First-principles data

GGA-PBEsol predicts that PuAs (Fm-3m) has an electronic DOS in a window of about ±0.2 eV centered on the Fermi energy of 3.594 states/eV per atom, a mean Fermi velocity ⟨v_F⟩ of 0.741 10⁵ m/s, a spin polarization near E_F of 97.07 % and a maximum spin magnetic moment on a single atom of 4.903 Bohr magnetons. Experimentally, it has an ordered moment of 0.58 μB (for Pu).